## monoclinic Hg3 S2 Se1 (Cm)
Stillinger-Weber (force field) results
G_VRH: 22.19 GPa
isotropic Young's modulus in the Voigt–Reuss–Hill (VRH) scheme: 59.51 GPa
Poisson's ratio νH in the Hill approximation: 0.341
isotropic aggregate VP: 3.409 km s⁻¹
transverse acoustic velocity vT in polycrystalline form: 1.676 km s⁻¹
Debye temperature from elastic wave velocities: 188.9 K

## rhombohedral C1 O1 Ti1 Zn1 (R3m)
PBE results
G_VRH: 36.21 GPa
isotropic Young's modulus in the Voigt–Reuss–Hill (VRH) scheme: 95.75 GPa
second-order elastic constant C11: 237.1 GPa
second-order elastic constant C12: 132.2 GPa
second-order elastic constant C13: 54.84 GPa
second-order elastic constant C33: 66.54 GPa

## orthorhombic Pd2 Pt4 Si3 (Amm2)
PET-MAD-S 1.6 (machine-learned potential) results
G_VRH: 34.26 GPa
isotropic Young's modulus in the Voigt–Reuss–Hill (VRH) scheme: 95.77 GPa

## TiTaHfCo9 (P4mm)
SevenNet-0 (machine-learned potential) results
G_VRH: 51.79 GPa
isotropic Young's modulus in the Voigt–Reuss–Hill (VRH) scheme: 141.7 GPa
second-order elastic constant C11: 217.5 GPa
second-order elastic constant C12: 157.6 GPa
second-order elastic constant C13: 161.6 GPa
second-order elastic constant C33: 214.4 GPa

## InScN2 (P3m1)
PET-OMat-S (machine-learned potential) results
G_VRH: 50.28 GPa
isotropic Young's modulus in the Voigt–Reuss–Hill (VRH) scheme: 133.4 GPa
second-order elastic constant C11: 211.4 GPa
second-order elastic constant C12: 105.9 GPa
second-order elastic constant C13: 90.24 GPa
second-order elastic constant C33: 167.9 GPa

## monoclinic Cu3 Ni3 Sn2 (Pm)
MACE-MPA-0 (machine-learned potential) results
G_VRH: 48.05 GPa
isotropic Young's modulus in the Voigt–Reuss–Hill (VRH) scheme: 128.5 GPa

## rock-salt ZnS
PBEsol results
G_VRH: 51.17 GPa
isotropic Young's modulus in the Voigt–Reuss–Hill (VRH) scheme: 131.2 GPa
second-order elastic constant C11: 162.7 GPa
second-order elastic constant C12: 68.87 GPa
second-order elastic constant C44: 54.20 GPa
observed: ZnS (phase not stated): Young's modulus 74.5 GPa; ZnS (sphalerite, F-43m): shear modulus 32.3 GPa

## LiCl (P63mc)
PBEsol results
G_VRH: 7.36 GPa
isotropic Young's modulus in the Voigt–Reuss–Hill (VRH) scheme: 20.18 GPa
second-order elastic constant C11: 36.43 GPa
second-order elastic constant C12: 22.59 GPa
second-order elastic constant C13: 20.89 GPa
observed: LiCl (NaCl structure, Fm-3m): shear modulus 19.23 GPa (polycrystal, 298 K, Voigt-Reuss-Hill average of single-crystal constants, from single-crystal elastic constants), Young's modulus 47.97 GPa (polycrystal, 298 K, Voigt-Reuss-Hill average of single-crystal constants, from single-crystal elastic constants)

## cubic O2 Ta1 (Pa-3)
MACE-MPA-0 (machine-learned potential) results
G_VRH: 66.73 GPa
isotropic Young's modulus in the Voigt–Reuss–Hill (VRH) scheme: 186.1 GPa
second-order elastic constant C11: 411.2 GPa
second-order elastic constant C12: 233.0 GPa
second-order elastic constant C44: 54.93 GPa
Poisson's ratio νH in the Hill approximation: 0.394

## hexagonal Ga2 Se1 Te1 (P63mc)
rev-vdW-DF2 results
G_VRH: 16.19 GPa
isotropic Young's modulus in the Voigt–Reuss–Hill (VRH) scheme: 40.42 GPa
second-order elastic constant C11: 75.97 GPa
second-order elastic constant C12: 18.81 GPa
second-order elastic constant C13: 9.99 GPa

## orthorhombic Cd3 S1 Se1 Te1 (Imm2)
Stillinger-Weber (force field) results
G_VRH: 27.72 GPa
isotropic Young's modulus in the Voigt–Reuss–Hill (VRH) scheme: 70.27 GPa
Poisson's ratio νH in the Hill approximation: 0.267
isotropic aggregate VP: 3.961 km s⁻¹
transverse acoustic velocity vT in polycrystalline form: 2.232 km s⁻¹
Debye temperature from elastic wave velocities: 241.6 K

## rhombohedral Al1 Ga2 In1 O6 (R3)
MACE-MPA-0 (machine-learned potential) results
G_VRH: 82.63 GPa
isotropic Young's modulus in the Voigt–Reuss–Hill (VRH) scheme: 215.9 GPa
second-order elastic constant C11: 332.0 GPa
second-order elastic constant C12: 152.4 GPa
second-order elastic constant C13: 108.4 GPa
second-order elastic constant C33: 285.4 GPa

## cubic perovskite SrZrO3
SevenNet-0 (machine-learned potential) results
G_VRH: 86.14 GPa
isotropic Young's modulus in the Voigt–Reuss–Hill (VRH) scheme: 218.7 GPa
second-order elastic constant C11: 313.9 GPa
second-order elastic constant C12: 80.34 GPa
second-order elastic constant C44: 70.16 GPa
Poisson's ratio νH in the Hill approximation: 0.270
observed: SrZrO3 (Pnma): Poisson's ratio 0.25; SrZrO3 (perovskite, Pnma): Young's modulus 170 GPa

## CoNi3GeSi3 (Pm)
MACE-MPA-0 (machine-learned potential) results
G_VRH: 76.55 GPa
isotropic Young's modulus in the Voigt–Reuss–Hill (VRH) scheme: 198.9 GPa

## Cd3PAs (Cmme)
PET-OMAD-S (machine-learned potential) results
G_VRH: 18.41 GPa
isotropic Young's modulus in the Voigt–Reuss–Hill (VRH) scheme: 49.91 GPa

## tetragonal Ru3 Ta1 Ti2 (P4/mmm)
PET-OMAD-S (machine-learned potential) results
G_VRH: 89.50 GPa
isotropic Young's modulus in the Voigt–Reuss–Hill (VRH) scheme: 236.3 GPa
second-order elastic constant C11: 338.8 GPa
second-order elastic constant C12: 131.9 GPa
second-order elastic constant C13: 173.3 GPa
second-order elastic constant C33: 342.3 GPa

## davemaoite (CaSiO3) (Pm-3m)
revPBE results
G_VRH: 143.2 GPa
isotropic Young's modulus in the Voigt–Reuss–Hill (VRH) scheme: 343.9 GPa
second-order elastic constant C11: 310.3 GPa
second-order elastic constant C12: 132.1 GPa
second-order elastic constant C44: 196.9 GPa

## tetragonal Mg1 O1 (P42/mnm), fixed ZnO cell
LDA results
G_VRH: 36.76 GPa
isotropic Young's modulus in the Voigt–Reuss–Hill (VRH) scheme: 100.5 GPa
second-order elastic constant C11: 137.1 GPa
second-order elastic constant C12: 112.1 GPa
second-order elastic constant C13: 110.1 GPa
observed: unstrained Mg1 O1 (Fm-3m): Young's modulus 303.4 GPa (ceramic); unstrained Mg1 O1 (periclase, Fm-3m): shear modulus 129.4 GPa

## ScTaGe2Te2 (P4mm)
PET-OMat-S (machine-learned potential) results
G_VRH: 53.27 GPa
isotropic Young's modulus in the Voigt–Reuss–Hill (VRH) scheme: 131.8 GPa
second-order elastic constant C11: 138.3 GPa
second-order elastic constant C12: 59.18 GPa
second-order elastic constant C13: 60.42 GPa
second-order elastic constant C33: 118.2 GPa

## rhombohedral In1 O3 Sc1 (R32)
PBE results
G_VRH: 65.20 GPa
isotropic Young's modulus in the Voigt–Reuss–Hill (VRH) scheme: 172.1 GPa
second-order elastic constant C11: 271.5 GPa
second-order elastic constant C12: 139.8 GPa
second-order elastic constant C13: 104.3 GPa

## rhombohedral As1 K4 Sb1 Zn1 (R3m)
PBE results
G_VRH: 6.27 GPa
isotropic Young's modulus in the Voigt–Reuss–Hill (VRH) scheme: 16.31 GPa
second-order elastic constant C11: 24.69 GPa
second-order elastic constant C12: 7.94 GPa
second-order elastic constant C13: 5.74 GPa

## Cd3SSe2 (I-4m2)
MACE-MPA-0 (machine-learned potential) results
G_VRH: 13.10 GPa
isotropic Young's modulus in the Voigt–Reuss–Hill (VRH) scheme: 35.63 GPa
second-order elastic constant C11: 64.95 GPa
second-order elastic constant C12: 24.04 GPa
second-order elastic constant C13: 37.88 GPa
second-order elastic constant C33: 51.02 GPa

## rhombohedral Hf1 N5 Nb2 Zr2 (R3m)
PET-MAD-S 1.6 (machine-learned potential) results
G_VRH: 114.7 GPa
isotropic Young's modulus in the Voigt–Reuss–Hill (VRH) scheme: 293.9 GPa
second-order elastic constant C11: 364.7 GPa
second-order elastic constant C12: 133.8 GPa
second-order elastic constant C13: 169.2 GPa
second-order elastic constant C33: 345.1 GPa

## trigonal Hf1 Mo1 N2 (P-3m1)
PET-OMat-S (machine-learned potential) results
G_VRH: 154.8 GPa
isotropic Young's modulus in the Voigt–Reuss–Hill (VRH) scheme: 390.8 GPa
second-order elastic constant C11: 410.9 GPa
second-order elastic constant C12: 113.9 GPa
second-order elastic constant C13: 237.8 GPa
second-order elastic constant C33: 573.2 GPa